At the bond-order (force field) level, ZnCd2Te3 [Cmc21] shows a bulk modulus B of 42 GPa.
At the HSE06 hybrid DFT level, YTlSSe [P-6m2] ([0001] axis strained uniaxially by -3.6%) (remark: without LO-TO splitting) shows a maximum zone-center phonon frequency (no LO-TO splitting) of 283 1/cm.
At the r2SCAN meta-GGA level, Co2CuIn [P4/mmm] shows an a of 3.661 Å, a lattice parameter c of 4.045 Å, a crystallographic density Dx of 9.074 g cm⁻³, an average nearest-neighbor distance of 2.589 Å and a mean nearest-neighbour (NN) distance of cobalt for a coordination number of 12 of 2.681 Å.
According to GGA-PBEsol, V2Cu [Fmmm] (same cell size and shape as V2Pd) has a ρ(300 K) of 28.5 uOhm cm.
At the SCAN level, Cs4Mg2SnSi [Amm2] shows a conduction-band effective mass of 0.23 m_0.
At the r2SCAN meta-GGA level, Co3Si [P63/mmc] ((10-10) biaxial strain, ε∥ = +3%, ε⊥ = 0) shows a density of states within about 0.2 eV of the Fermi energy of 0.985 states/eV per atom, a strain-induced change in total energy of 34.51 meV atom⁻¹ and a direction-averaged in-plane stress σip (positive for tension) of 16.77 GPa.
According to HSE12s, Li2O [P42/mnm] ([100] axis strained uniaxially by +1.5%) has a theoretical lowest direct band-gap energy E_dir of 5.495 eV.
At the GGA-PBEsol level, ScCdNi4 [F-43m] shows an E_f of -0.39 eV/atom.
According to r2SCAN meta-GGA, NbPd2Al [P4/mmm] has a basal-plane resistivity due to electron-phonon scattering at room temperature of 14.39 uOhm cm, a phonon-induced electrical resistivity in the c direction at room temperature of 20.01 uOhm cm, an electron-phonon mass enhancement parameter λ of 0.455 and an electron MFP at room temperature of 7.380 nm.
At the r2SCAN meta-GGA level, alpha-AgAlO2 (biaxially strained by -0.8% in the (0001) plane) shows a lowest zone-center optical phonon frequency (negative if imaginary) of 95.31 1/cm, a directionally averaged lattice thermal conductivity κL at room temperature of 52.24 W/(m·K), a lattice thermal conductivity κ⊥ (normal to c) at room temperature of 56.42 W/(m·K), a lattice contribution to the c-axis thermal conductivity at room temperature of 43.88 W/(m·K) and an orientation-averaged phonon thermal conductivity at room temperature for isotopically pure material of 52.94 W/(m·K).
According to r2SCAN meta-GGA, Bi2AsSe2 [C2/m] has an ω_max(Γ) of the simulation cell of 248.8 1/cm.
At the GGA-PBEsol level, TlLiCu2Br4 [I222] (remark: without LO-TO splitting) shows a maximum zone-center phonon frequency (no LO-TO splitting) of 303 1/cm.